Simulation summary

HSE06 gives β-MnO2 a calculated smallest direct band-gap energy E_g,dir of 2.21 eV and a crystallographic density D_x of 5.30 g/cm3. As measured, MnO2 (P42/mnm) has a band gap of 0.25 eV (pyrolusite) and a density of 5 g/cm³ (pyrolusite, specific gravity).

HSE06 predicts that Br6 Cs2 Ge1 (Fm-3m, #225) has a calculated smallest direct band-gap energy E_g,dir of 2.17 eV and a crystallographic density D_x of 4.09 g/cm3.

HSE06 gives the thallium hafnium chloride Tl2HfCl6 (Fm-3m, #225) a calculated smallest direct band-gap energy E_g,dir of 5.30 eV.

r2SCAN+U gives A-site-ordered perovskite CaCu3Mn4O12 a calculated smallest direct band-gap energy E_g,dir of 0.64 eV.

r2SCAN+rVV10 predicts that PbLuO2F (Pnma) has a calculated smallest direct band-gap energy E_g,dir of 3.26 eV.

PBE gives NbSe2I2 (P-1) a calculated smallest direct band-gap energy E_g,dir of 1.08 eV.

r2SCAN+U predicts that F2 Li2 O4 P1 V1 (C2, #5) has a calculated smallest direct band-gap energy E_g,dir of 1.72 eV.

HSE06 gives the copper gallium aluminum sulfide Cu2GaAlS4 (I-4, #82) a calculated smallest direct band-gap energy E_g,dir of 2.61 eV.